crystal & space group & functional & remark & mixing energy relative to SrBeAsH and SrBeSbH in the P3m1 structure [meV atom⁻¹] \\
\hline
rhombohedral Sr$_{3}$Be$_{3}$Sb$_{2}$AsH$_{3}$ & R3, rhombohedral & r2SCAN+D3(BJ)-ATM & doubtful: it includes the strain energy of another functional's geometry & 7.085 \\